When La on the Hf site (La(Hf)) in m-hafnium oxide (charge +1, spin 1, about C1 symmetry, nucleus: Hf with 7 O at 2.02 to 2.29 Å, 3.92 Å from the atom with the most spin) is calculated with r²SCAN on HSE06 geometries (remark: a lower, rearranged state exists; the isotropic part lacks core polarization), the isotropic ¹⁷⁷Hf hyperfine coupling a is 1.32 MHz and the axial ¹⁷⁷Hf hyperfine coupling b (A∥ = a + 2b) is 1.74 MHz.